the reaction CH3C(CH)CH2* + O* → CH3C(CH)CH* + OH* on Mo(321)
functional: harmonic transition-state theory on rev-vdW-DF2
remark: this method missed its lab check on barriers
log10 of the forward rate constant in s⁻¹ (200 °C, per site at unit coverages): 3.7
log10 of the forward rate constant in s⁻¹ (300 °C, per site at unit coverages): 5.3
log10 of the forward rate constant in s⁻¹ (400 °C, per site at unit coverages): 6.4
log10 of the backward rate constant in s⁻¹ (300 °C, per site at unit coverages): 5.5

amorphous In-Ga-Zn oxide (In:Ga:Zn = 4:1:1), O atom (neighbours In at 2.17 Å (which has 6 O), In at 2.20 Å (6 O), In at 2.22 Å (5 O), In at 2.35 Å (6 O); 3.88 Å from the defect) at an O vacancy holding one H (charge +1; as H on metal; the missing O was bonded to 4 In; nearest metals In at 2.0 Å, In at 2.1 Å, In at 2.2 Å, In at 2.8 Å and In at 3.7 Å)
functional: HSE06 on r2SCAN geometries
remark: such values missed their lab check; a learned potential made the glass
quadrupole coupling C_Q of ¹⁷O: 2.09 MHz
field-gradient asymmetry η: 0.25

amorphous SiO2 of low density, one CO2 molecule
functional: transition-state theory on rev-vdW-DF2 on r2SCAN+rVV10 geometries
remark: not checked against measurements; the glass is a bond-switching model; may hold only below about 10^4 Pa; uncertain by an order of magnitude or more; a real film may be far more permeable; in some cells what the saddle joins is unconfirmed, or a lower path may be missing, or the top is approximate, as no saddle converged, or one of the path's saddles is unconfirmed, so the barrier may be too low
log10 of the permeability in mol/(m s Pa) (dilute gas, 25 °C, median over 5 cells): -13.0

aqueous [Ru(P2O7)(H2O)4]⁻, octahedral, doublet, ligand bound by 2 phosphoryl O; ligand, in any protonation state: pyrophosphate
functional: B3LYP-D4/C-PCM with no outer waters
shortest bond length from Ru to the ligand's phosphoryl O: 1.984 Å
longest bond length from Ru to the ligand's phosphoryl O: 2.006 Å
shortest bond length from Ru to water: 2.092 Å
longest bond length from Ru to water: 2.106 Å

gas-phase reaction Si(NEt2)(OMe)3 → SiH(OMe)3 + EtN=CHMe
functional: r2SCAN-D4//PBE0-D3(BJ)
remark: not checked against measurements
activation enthalpy at 298 K (one step): 282.2 kJ/mol

wurtzite AlN co-doped with Be (8.33% of cation sites) and Hf (8.33% of cation sites), fully relaxed, single Al₄₀Be₄Hf₄N₄₈ SQS
functional: DFT-PBEsol
longitudinal sound speed along c at open circuit: 8.87 km/s

bulk SnF₄ crystal (I4/mmm), etch reaction SnF4(s) + 3 HCl(g) → SnFCl3(g) + 3 HF(g)
functional: rev-vdW-DF2//r2SCAN+rVV10
remark: only r2SCAN+rVV10 has a lab check's verdict
overall reaction energy per atom removed: 0.32 eV

amorphous InGaZnO4 of low density (4.75 g/cm³), Zn atom (neighbours O at 1.95, 1.97, 1.98 and 2.03 Å; nearest metal Zn at 3.04 Å), defect-free, quenched sample 3
functional: DFT-r2SCAN
remark: not checked against measurements; a learned potential made the glass
initial-state Zn 1s binding-energy shift (relative to its element's mean in the defect-free film): -0.08 eV